Calculated properties

- ordered TiTa0.5Nb1.5N3 in Cm, (100)-plane biaxial strain: +2.4%, cell clamped out of plane: GGA-PBE (remark: doubtful: the average over energy may be far from the value at the Fermi level itself, and can even change the other way) density of states within about 0.4 eV of the Fermi level 0.458 states/eV per atom
- Fe2NiB (iron nickel boride) in I-4, (001)-plane biaxial strain: +1.5%, cell clamped out of plane: GGA-PBEsol density of states within about 0.4 eV of the Fermi level 0.903 states/eV per atom, spin polarisation near the Fermi level -27.94 %, largest spin moment on one atom 2.031 μB, mean in-plane stress, positive in tension 7.663 GPa
- TaSiCSn in P3m1: rev-vdW-DF2 density of states within about 0.4 eV of the Fermi level 0.681 states/eV per atom
- manganese disulfide in Pnma: LAK density of states within about 0.4 eV of the Fermi level 0.205 states/eV per atom, largest spin moment on one atom 2.803 μB [measured: MnS2 (Pa-3): ordered moment = 5 μB (for Mn, 4.2 K)]
- Nb8C5N in Cmmm, ε_biax = -0.5% in the (010) plane: GGA-PBE density of states within about 0.4 eV of the Fermi level 0.416 states/eV per atom
- CFTSe in I-42m, ε_biax = +1.5% in the (001) plane: r2SCAN meta-GGA density of states within about 0.4 eV of the Fermi level 0.256 states/eV per atom, largest spin moment on one atom 3.191 μB
- ordered VW0.5Mo0.5S4 in P-6m2: GGA-PBE density of states within about 0.4 eV of the Fermi level 0.256 states/eV per atom, spin polarisation near the Fermi level -23.72 %, largest spin moment on one atom 1.035 μB
- Mn-Fe-Pt-Ni compound Mn2FePtNi12 in Pmmm, ε_biax = +2% in the (010) plane: GGA-PBEsol density of states within about 0.4 eV of the Fermi level 1.135 states/eV per atom, spin polarisation near the Fermi level -28.92 %, largest spin moment on one atom 3.289 μB, energy relative to the unstrained cell 6.132 meV/atom, mean in-plane stress, positive in tension 4.279 GPa
- Ni11Ge2Se4 in P4mm, ε_biax = -2.4% in the (001) plane: DFT-LDA density of states within about 0.4 eV of the Fermi level 0.673 states/eV per atom
- cobalt aluminide in P-3m1, in the CoFe lattice: GGA-PBEsol density of states within about 0.4 eV of the Fermi level 0.794 states/eV per atom, largest spin moment on one atom 0.971 μB
- TaSi7C8 in R3m, +1.6% uniaxial deformation along [0001]: GFN1-xTB (tight binding) (remark: doubtful: the average over energy may be far from the value at the Fermi level itself, and can even change the other way) density of states within about 0.4 eV of the Fermi level 0.156 states/eV per atom
- Nb-Mn compound NbMn2 in P63/mmc, ISPIN = 1: GGA-PBEsol density of states within about 0.4 eV of the Fermi level 1.506 states/eV per atom
- TaMo3 in I4/mmm: AM05 density of states within about 0.4 eV of the Fermi level 0.500 states/eV per atom
- In2B4Sb3P3 in Amm2: r2SCAN+rVV10 density of states within about 0.4 eV of the Fermi level 0.356 states/eV per atom
- Fe-Mn-Ni compound FeMnNi in Fmm2, [100] axis strained by +2%, remaining dimensions unchanged: GGA-PBE density of states within about 0.4 eV of the Fermi level 1.354 states/eV per atom, largest spin moment on one atom 2.142 μB, energy relative to the unstrained cell 3.453 meV/atom, uniaxial stress, positive in tension 4.536 GPa
- WPdSi in Cm, on the lattice of WGeSi: r2SCAN meta-GGA density of states within about 0.4 eV of the Fermi level 0.547 states/eV per atom
- ordered PdSe0.75S1.25 in R3, ε_biax = +1% in the (10-10) plane: GGA-PBEsol (remark: doubtful: the average over energy may be far from the value at the Fermi level itself, and can even change the other way) density of states within about 0.4 eV of the Fermi level 0.578 states/eV per atom
- Zr3NbTi4Si8 in Pmm2, +1.6% biaxial strain in the (001) plane, other dimensions held: GGA-PBEsol density of states within about 0.4 eV of the Fermi level 0.595 states/eV per atom
- Au-Pd-Sn compound AuPdSn2 in P-31m, external pressure of 6 GPa: GGA-PBEsol (remark: doubtful) density of states within about 0.4 eV of the Fermi level 0.331 states/eV per atom
- HfNbC2 (hafnium niobium carbide) in R-3m: DFT-LDA density of states within about 0.4 eV of the Fermi level 0.310 states/eV per atom
- SRO in C2/m, ε_biax = -1% in the (100) plane: GGA-PBE density of states within about 0.4 eV of the Fermi level 0.614 states/eV per atom, energy relative to the unstrained cell 0.358 meV/atom, mean in-plane stress, positive in tension -0.516 GPa
- V3Te4 (vanadium telluride) in P63/m: GGA-PBEsol density of states within about 0.4 eV of the Fermi level 0.711 states/eV per atom
- Mn2Ba2Sb2O in P63/mmc, in the Ba2Mn2Bi2O lattice: GGA-PBEsol density of states within about 0.4 eV of the Fermi level 0.367 states/eV per atom, spin polarisation near the Fermi level -22.87 %, largest spin moment on one atom 3.547 μB
- Au-Ag-In compound AuAg9In2 in P4/mmm: r2SCAN meta-GGA (remark: doubtful) density of states within about 0.4 eV of the Fermi level 0.237 states/eV per atom